{"formula": "HfZr3O8", "sg": "Pmm2", "case": "Sc substituting for Zr (site 2 of 2), 1 in 6", "xc": "PBE", "unit-cell edge length a [Å]": 3.624, "unit-cell parameter b [Å]": 7.267, "unit-cell parameter c [Å]": 5.238, "avg. dopant–NN distance (4 neighbors) [Å]": 2.096, "volumetric strain based on volume per atom [%]": -0.106}